{"formula": "magnesium- and molybdenum-codoped wurtzite AlN, with 6.25% and 2.08% of cation sites occupied, respectively", "case": "0 GPa, Al44Mg3MoN48 quasirandom supercell, single configuration, one polar domain", "xc": "DFT (r2SCAN)", "remark": "not checked against measurements", "piezoelectric tensor component e33 [C/m2]": 1.60, "piezoelectric tensor component e31 [C/m2]": -0.59, "piezoelectric tensor component e15 [C/m2]": -0.28, "effective thin-film piezoelectric coefficient e31,f [C/m2]": -1.09}
{"formula": "zinc-blende Ge0.5Si0.5", "case": "W replacing Ge, ordered supercell, q = 0, 2 unpaired spins", "xc": "HSE06 (partly with r2SCAN force constants) + T-matrix", "remark": "not checked against measurements; leaves out scattering by the defect's spin or reorientation; from a small supercell, whose images affect the defect strongly; the real, disordered material conducts heat much less well", "phonon frequency at the scattering resonance [THz]": 2.1}
{"formula": "β-Si3N4", "case": "vacant N site paired with Al replacing Si, charge +2, on the N site with 3 Si at 1.73 Å, atom: Si with 3 N at 1.66 Å, 2.4 Å from the defect", "xc": "r2SCAN ΔSCF", "remark": "such values missed their lab check; the frozen core may make Si's shifts 10 to 20% too large", "Si 2p BE shift vs. pristine crystal [eV]": 1.73, "initial-state contribution to the Si 2p core-level shift relative to the perfect crystal [eV]": 1.84, "ΔE_B(Si 2p) due to final-state effects (vs. the pristine host) [eV]": -0.11}
{"formula": "gas-phase dissociative ionization e⁻ + AlMe2(StBu) → AlMe2 + StBu⁺ (rearranged) + 2 e⁻", "xc": "PBE0-D3(BJ)//ωB97X-D3(BJ)", "remark": "not checked against measurements", "minimum energy thermochemically required for the reaction at 0 K [eV]": 10.15}
{"formula": "the reaction MoF6* + Si* → MoF5* + SiF* on Mo(110) precovered with 10.7 Si per nm²", "case": "1.12 nm² cell", "xc": "harmonic transition-state theory on r2SCAN+rVV10//rev-vdW-DF2", "remark": "the same calculation in rev-vdW-DF2 missed its lab check on clean surfaces' barriers; the surface itself rearranges; an adsorbed state may be short-lived; only an estimate, as no saddle converged; may be too fast, as any rise to the separated fragments isn't counted; further bonds break past the saddle", "log10 of the forward rate coefficient in s⁻¹ per surface site at 200 °C, for unit coverages of the reactants": 8.0, "log10 of the forward rate coefficient in s⁻¹ per surface site at 300 °C, for unit coverages of the reactants": 8.8, "log10 of the forward rate coefficient in s⁻¹ per surface site at 400 °C, for unit coverages of the reactants": 9.4}
{"formula": "beryllium-doped ZnO, rocksalt phase, doping level 16.7% of cation sites", "case": "unstressed, disorder represented by a single Zn40Be8O48 quasirandom cell", "xc": "DFT (r2SCAN)", "remark": "the same calculation in r2SCAN+rVV10 missed its lab check", "relative energy with respect to the wurtzite phase [meV per formula unit]": 295.4}
{"formula": "a-HfO2/a-In3GaZn2O8 interface with a nearby oxygen vacancy", "case": "0.0 Å into the amorphous HfO2 from interface 2, total charge +2, reaction: H in the O vacancy + H on a nearby anion → the vacancy + H2", "xc": "HISS", "remark": "one path at one site in one model; the reactants have a lower arrangement; not checked against measurements", "activation energy of the forward reaction [eV]": 0.40, "reaction energy [eV]": 0.24}
{"formula": "a single Ni adatom on Ni(110)", "xc": "transition-state theory on RPBE", "remark": "the same calculation in r2SCAN+rVV10 missed its lab check on barriers", "surface-diffusion hop rate per path, second-lowest-barrier direction, 25 °C [s⁻¹]": 9.7e-10, "surface-diffusion hop rate per path, second-lowest-barrier direction, 100 °C [s⁻¹]": 2e-05, "surface-diffusion hop rate per path, second-lowest-barrier direction, 250 °C [s⁻¹]": 1.6, "surface-diffusion hop rate per path, second-lowest-barrier direction, 400 °C [s⁻¹]": 860}
{"formula": "the aqueous cleavage of the Si-N bond of Si(NH2)(OH)2-NH2 (a cluster model of silicon nitride) by acid hydrolysis with H3O⁺", "case": "3 further explicit waters, etchant at 1 mol/L, an alternative to the lowest path found, associative path", "xc": "DLPNO-CCSD(T)/CBS//B3LYP-D4 plus ωB97M-V/SMD solvation", "remark": "this method missed its lab check; ωB97M-V's Si-N barriers are far below those from measured etch rates", "ΔG‡ at 25 °C (maximum rise in G from the reactants or any prior minimum) [kJ/mol]": 32.9}
{"formula": "amorphous HfO2 with a surface OH density of 6.7 nm⁻²", "case": "Si atom (bonded to O and 3 C) of intact adsorbed SiMe3(OEt), coverage 0.84 × 10¹⁴ cm⁻²", "xc": "HSE06 ΔSCF on r2SCAN+rVV10 geometries", "remark": "its lab check passed, but had no case like this; one small patch, and a learned potential made the glass", "Si 2p3/2 core-electron binding energy (CEBE) from the adsorbate-free substrate's vacuum level on a scale anchored to one measured line [eV]": 105.86}
{"formula": "TiSi2", "sg": "Fddd", "case": "randomly placed C atoms on Si sites, 2.9 per 100 lattice sites, or 4% of the Si sites", "xc": "LDA on PBEsol geometries", "density of states at the Fermi level [states/(eV atom)]": 0.38}
{"formula": "O at the (21-31) twin boundary in hcp Ru", "case": "1.07 solute atoms per nm²", "xc": "RPBE", "remark": "the same calculation in r2SCAN missed its lab check", "solute segregation energy from its most stable site in bulk Ru to the most favourable segregation site (negative for exothermic segregation) [eV]": -1.95}
{"formula": "O vacancy with added N near the amorphous Al2O3/amorphous InGaZnO4 interface", "case": "0.6 Å deep in a-Al2O3, measured from interface 1", "xc": "TASK", "remark": "one site in one model; shallow levels aren't counted; includes a wider rearrangement of the stack", "equilibrium trap charge state with E_F at E_v of a-InGaZnO4 [e]": 3, "thermodynamically stable charge state for E_F at the a-InGaZnO4 CBM [e]": -1}
{"formula": "trisilylamine adsorbed on hydroxylated monoclinic ZrO2(-111), with 4.5 bridging OH per nm²", "case": "molecular adsorbate, areal density 0.75 nm⁻²", "xc": "r2SCAN+rVV10", "surface deformation energy [eV]": 1.02, "ΔE_def of the adsorbate [eV]": 2.50, "adsorbate-surface interaction energy relative to the deformed fragments [eV]": -4.97, "non-local van der Waals contribution to the adsorption energy [eV]": -0.59}
{"formula": "rutile SnO2", "case": "H interstitial defect, defect charge of +1", "xc": "hybrid DFT (HSE06)", "on-site force constant of H along the softest direction [eV/Å²]": 2.5, "on-site force constant of H along the intermediate principal axis [eV/Å²]": 4.9, "on-site IFC of H (stiffest axis) [eV/Å²]": 42.1}
{"formula": "pristine (100) surface of TiN", "case": "reaction [C5H7O2]* + HfCl4 → Cl* + [C5H7O2]HfCl3* at a full inhibitor layer of acetylacetone (enol) (bound by Hacac → C5H7O2* + ½ H2; 3.4 per nm²), less one molecule per cell,, supercell area 1.78 nm², p_gas = 10 Pa", "xc": "transition-state theory on r2SCAN+rVV10", "remark": "not checked against measurements; from a constrained structure, not a true saddle; in the adsorbed product the ligand only bridges to the surface; the product can fall back, so it assumes a further step that takes 1 s; the top may be a constrained point on the way into the layer; with estimated vibrations", "common logarithm of the net per-site reaction rate in s⁻¹ at 150 °C, competition from other reactions ignored": 4.1, "common logarithm of the net per-site reaction rate in s⁻¹ at 250 °C, competition from other reactions ignored": 1.8, "common logarithm of the net per-site reaction rate in s⁻¹ at 350 °C, competition from other reactions ignored": -0.6}
{"formula": "amorphous In-Ga-Zn oxide (In:Ga:Zn = 2:2:1)", "case": "Zn atom (bonded to 5 O at 1.97 to 2.18 Å), defect-free, quenched sample 8", "xc": "LAK on r2SCAN geometries", "remark": "such values missed their lab check; a learned potential made the glass", "C_Q(⁶⁷Zn) [MHz]": 20.8}
{"formula": "the coincidence interface of Rh(111) with N-terminated TiN(111)", "case": "matched at 16:13 surface cells, rotated by 13.9°, TiN strained by -0.4% and -0.4%", "xc": "DFT (PBEsol)", "remark": "the same calculation in r2SCAN missed its lab check; an idealized interface", "work of adhesion of the interface [J/m²]": 2.64}
{"formula": "regular Si-Si bond with added H near the interface of Si4O5N2 on Si(001)", "case": "z = 1.0 Å into Si, with z = 0 at interface 1", "xc": "DFT (r2SCAN)", "remark": "one site in one model; the defect moves or rebonds away from this site; not checked against measurements", "binding energy of H relative to a free H atom (positive if bound), charge state 0 before and after binding [eV]": 1.61, "binding energy relative to an isolated H atom with the Fermi level at the Si conduction band minimum (positive = bound) [eV]": 1.61}
{"formula": "H-terminated Si(111) (one H per top-layer Si atom)", "case": "C atom (in C5H3F6O2; bonded to H, O and 2 C) of reacted hexafluoroacetylacetone (enol) (turned into C5H3F6O2 (with H from the slab, on Si)), coverage 0.87 × 10¹⁴ cm⁻²", "xc": "r2SCAN ΔSCF on r2SCAN+rVV10 geometries", "remark": "its lab check passed, but had no case like this; other products may be lower", "C 1s core-electron binding energy (CEBE) from the adsorbate-free substrate's vacuum level on a scale anchored to one measured line [eV]": 291.95}
{"formula": "wurtzite GaN with B on 8.33% of the cation sites", "case": "stress-free, one quasi-random Ga44B4N48 cell, uniform polarization reversal through the layered hexagonal structure", "xc": "DFT (PBEsol)", "remark": "the same calculation in r2SCAN+rVV10 missed its lab check; real films switch at far lower fields", "theoretical intrinsic coercivity from the steepest slope of the polarization-reversal path, forward [MV/cm]": 36.5, "intrinsic E_c from the steepest slope of the path (backward) [MV/cm]": 36.8}
{"formula": "gaseous NBr2⁻", "case": "triplet, in loosely held pieces, anion of: nitrogen dibromide", "xc": "ωB97X-D3(BJ)", "mode 1 harmonic frequency (4 modes sorted low to high) [cm^-1]": 94, "mode 2 harmonic frequency (4 modes sorted low to high) [cm^-1]": 98, "mode 3 harmonic frequency (4 modes sorted low to high) [cm^-1]": 101, "mode 4 harmonic frequency (4 modes sorted low to high) [cm^-1]": 715}
{"formula": "orthorhombic Pca2_1 Hf0.5Zr0.5O2 with Gd and Ce on 12.5% and 6.25% of the cation sites and compensating V_O on 3.12% of the O sites", "case": "0 GPa, Hf13Zr13Gd4Ce2O62 quasirandom supercell, single configuration, single domain, 1-axis on the long axis, 3-axis on the polarization vector as defined from cubic fluorite", "xc": "hybrid DFT (HSE06)", "remark": "not checked against measurements; the polar phase is strongly distorted; a more distorted form of the stress-free polar phase is lower", "piezoelectric tensor component e31 [C/m2]": 0.90, "piezoelectric tensor component e32 [C/m2]": -0.18, "piezoelectric tensor component e15 [C/m2]": 0.15, "piezoelectric tensor component e24 [C/m2]": 0.87}
{"formula": "bare Cu(111)", "case": "ordered monolayer of the phosphonic acid C11H23O3P (R-PO(OH)2 → RPO3H* + ½ H2, R = undec-10-enyl)", "xc": "rev-vdW-DF2", "remark": "not checked against measurements; a small difference, which magnifies errors", "reaction energy ΔE_r per molecule inserted into the monolayer (from 3.64 to 4.55 molecules/nm², negative if downhill) [eV]": -2.2, "reaction energy ΔE_r per molecule inserted into the monolayer (from 4.55 to 5.21 molecules/nm², negative if downhill) [eV]": -1.9}